Computed values

When a pair of boron and hydrogen interstitials in Mo (Im3̄m) (108-site cell, pair separation 3.88 Å, no common host neighbours, B with 6 and H with 4 Mo neighbours) is calculated with RPBE on rescaled r²SCAN geometries (remark: not checked against measurements), the binding energy Eb (positive values indicate an attractive interaction) is 0.065 eV.

When the Mn_Cu–S_Cu defect pair in Cu (Fm3̄m) (108-site cell, d_pair = 4.43 Å, site-to-site distance 4.37 Å, 2 host neighbors in common) is calculated with PBEsol on rescaled r²SCAN geometries (remark: the same calculation in r2SCAN missed its lab check on indium's pairs in Cu and Ag), the binding energy Eb (positive values indicate an attractive interaction) is 0.026 eV.

When the Ti-F complex (substitutional Ti and off-center substitutional F on two Al sites) in Al (Fm3̄m) (108-site supercell, pair separation 2.12 Å, lattice-site separation 2.82 Å, 2 common host neighbors, F coordinated by 2 Al) is calculated with PBEsol on rescaled r²SCAN geometries (remark: the same calculation in r2SCAN missed its lab check on indium's pairs in Cu and Ag; may include binding to the vacancy beside F; the interaction reaches far, so further shells and periodic images may matter), the binding energy Eb (positive values indicate an attractive interaction) is -0.146 eV.

When one scandium atom on an unsupported, defect-free monolayer of 1T-PtS₂ is calculated with rev-vdW-DF2 on r²SCAN+rVV10 geometries (remark: the same calculation in r2SCAN+rVV10 missed its lab check; at its deepest site the atom has taken the place of one Pt, which it pushed off), the Eb at the lowest-energy site, relative to the free atom (positive = bound) is 5.88 eV.

We ran PBEsol on rescaled r²SCAN geometries on the F-S pair (F off-centre on a vacant Ru site and S on Ru's site) in Ru (P63/mmc) (96-site supercell, 2.58 Å apart, on lattice sites 2.65 Å apart, sharing no host neighbours, F beside 2 Ru) (remark: the same calculation in r2SCAN missed its lab check on indium's pairs in Cu and Ag; may include binding to the vacancy beside F; the interaction reaches far, so further shells and periodic images may matter) and found that its binding energy Eb (positive values indicate an attractive interaction) is 1.353 eV.

We ran RPBE on rescaled r²SCAN geometries on a pair of carbon and hydrogen interstitials in Co (Fm3̄m) (pair at 2.54 Å in a cell of 108 lattice sites, bridged by 2 host atoms, 6 Co in the first shell of C, 6 in that of H) (remark: not checked against measurements) and found that its binding energy Eb (positive values indicate an attractive interaction) is 0.031 eV.

We ran rev-vdW-DF2 on r²SCAN+rVV10 geometries on one Sc atom on free-standing monolayer 1H-MoTe2 with O in place of one Te of the upper face (remark: the same calculation in r2SCAN+rVV10 missed its lab check; at its deepest site the atom has taken the place of one Mo, which it pushed off) and found that its Eb at the lowest-energy site, relative to the free atom (positive = bound) is 4.49 eV and its most favorable site energy, adatom on the perfect sheet as reference is -2.78 eV.

We ran PBEsol on rescaled r²SCAN geometries on the N-O pair (both atoms off-center substitutionals on Ni sites) in NiSi (Pnma) (MnP prototype, 96 sites in the supercell, d = 2.45 Å, site distance 2.65 Å, common host neighbours: 1, 4 Si around N, 3 Si around O) (remark: not checked against measurements; may include binding to the vacancies beside the guests; the interaction reaches far, so further shells and periodic images may matter) and found that its binding energy Eb (positive values indicate an attractive interaction) is 1.618 eV.

We ran rev-vdW-DF2 on r²SCAN+rVV10 geometries on lone niobium adatom on suspended monolayer 1H-MoSe₂ with one Mo vacancy and its entire first Se coordination shell of six atoms also vacant (remark: the same calculation in r2SCAN+rVV10 missed its lab check; includes a lasting relaxation of the sheet; the empty opening is metastable) and found that its Eb at the lowest-energy site, relative to the free atom (positive = bound) is 8.91 eV, its energy at the penetration transition state, referenced to the free atom is -8.28 eV, its most favorable site energy, adatom on the perfect sheet as reference is -6.44 eV and its energy difference between the penetration transition state and an adatom on the pristine sheet, positive if the transition state is higher is -5.82 eV.

When one Y atom on free-standing monolayer 1H-MoSe2 with a vacancy of one Mo and three of its Se neighbours (cut from the upper face) is calculated with rev-vdW-DF2 on r²SCAN+rVV10 geometries (remark: the same calculation in r2SCAN+rVV10 missed its lab check), the Eb at the lowest-energy site, relative to the free atom (positive = bound) is 6.65 eV, the energy at the penetration transition state, referenced to the free atom is -5.71 eV, the most favorable site energy, adatom on the perfect sheet as reference is -4.60 eV and the energy difference between the penetration transition state and an adatom on the pristine sheet, positive if the transition state is higher is -3.67 eV.

When the In_Ag–Mn_Ag defect pair in Ag (Fm3̄m) (108-site cell, d_pair = 4.11 Å, site-to-site distance 4.11 Å, 4 host neighbors in common) is calculated with RPBE on rescaled r²SCAN geometries (remark: the same calculation in r2SCAN missed its lab check on indium's pairs in Cu and Ag), the binding energy Eb (positive values indicate an attractive interaction) is 0.006 eV.

When In on free-standing pristine 1L h-BN under +4% biaxial strain (tensile) is calculated with rev-vdW-DF2 on r²SCAN+rVV10 geometries (remark: the same calculation in r2SCAN+rVV10 missed its lab check), the Eb at the lowest-energy site, relative to the free atom (positive = bound) is 0.33 eV and the energy at the penetration transition state, referenced to the free atom is 7.71 eV.